Simulation summary

ωB97M-V//ωB97X-D3(BJ) predicts that the gas-phase dissociative ionization e⁻ + SiMe2(SiH3) → SiMe2⁺ + SiH3 + 2 e⁻ (remark: not checked against measurements) has a thermochemical threshold at 0 K of 9.90 eV.
r²SCAN-D4//ωB97X-D3(BJ) predicts that the ZrBr₂ + Br⁻ channel of DEA to gaseous ZrBr₃ (remark: not checked against measurements) has a thermochemical threshold at 0 K of 1.29 eV.
PBE0-D3(BJ)//ωB97X-D3(BJ) predicts that the gas-phase dissociative electron attachment e⁻ + Sn(allyl) → Sn⁻ + allyl (remark: not checked against measurements) has a thermochemical threshold at 0 K of 0.80 eV.
PBE0-D3(BJ)//ωB97X-D3(BJ) gives the gas-phase dissociative ionization e⁻ + MgCl(NMe2) → Mg(NMe2) + Cl⁺ + 2 e⁻ (remark: not checked against measurements) a thermochemical threshold at 0 K of 17.66 eV.